{"compound": "clean TiN(100) surface", "system": "reaction MoCl5 → MoCl4* + Cl* at a full inhibitor layer of aniline (bound by aniline → C6H6N* + ½ H2; 4.5 per nm²), less one molecule per cell,, 1.78 nm² cell", "method": "optB88-vdW//r2SCAN+rVV10", "remark": "not checked against measurements", "adsorbed-product state energy with respect to the isolated reactants [eV]": -4.19}
{"compound": "amorphous SiO2", "system": "one CO molecule, at one cell's lowest site, centred 3.07 Å from the nearest atom of the undisturbed glass, closest contact C to O 3.04 Å", "method": "r2SCAN on r2SCAN+rVV10 geometries", "remark": "not checked against measurements; a learned potential made the glass", "E_sol (vs. free gas, < 0 if bound) [eV]": -0.07}
{"compound": "amorphous indium gallium zinc oxide with an atomic ratio of In:Ga:Zn = 1:1:4", "system": "O atom (bonded to 1 In, 1 Ga and 1 Zn; 3.12 Å from the defect) at an O vacancy holding one H (charge +1; as H on metal; the missing O was bonded to 1 In and 3 Zn; nearest metals Zn at 1.9 Å, Zn at 1.9 Å, Zn at 1.9 Å, In at 2.4 Å and Zn at 3.4 Å)", "method": "DFT (r2SCAN)", "remark": "such values missed their lab check; a learned potential made the glass", "electric quadrupole coupling constant C_Q of the O-17 nucleus [MHz]": 5.18, "electric field gradient asymmetry parameter": 0.38}
{"compound": "clean α-Al₂O₃(0001) surface", "system": "surface Al atom (bonded to 3 O and H; 0.4 Å above the adsorbate-free surface's top heavy atom) beside intact adsorbed SiH2I2, coverage 0.73 per nm²", "method": "PBEsol ΔSCF on r2SCAN+rVV10 geometries", "remark": "its lab check passed, but had no case like this; at best metastable, as a reacted form is lower", "binding energy offset of the aluminum 2p3/2 photoemission peak from the substrate's own peak [eV]": 0.52}